Within TASK, CaTiN<sub>2</sub> (P4/nmm) (in the unit cell of CaHfN<sub>2</sub>) is found to have a theoretical minimum direct energy gap of 1.630 eV.
Within PET-OMAD-S (machine-learned potential), RhCuAl<sub>2</sub> (P4/mmm) (remark: without LO-TO splitting) is found to have a highest-frequency Γ mode without LO–TO splitting of 364 cm⁻¹.